When an isolated slab with 8 metal-atom layers built from bulk P42/nmc Hf0.5Zr0.5O2 in the (001) orientation (3.6 x 3.6 x 5.2 Å reference cell for hkl, interleaved Hf and Zr planes, top and bottom surfaces each with 2 H2O adsorbed per 26 Å² cell) is calculated with r²SCAN on r²SCAN+rVV10 geometries (remark: the same calculation in r2SCAN+rVV10 missed its lab check; it may have no barrier to the lower form; only metastable), the surface energy (mean of both faces, relative to the crystal and free H2O at 0 K) is -0.02 J/m2 and the energy change from the bare film (per H2O taken up, negative if favorable) is -1.158 eV.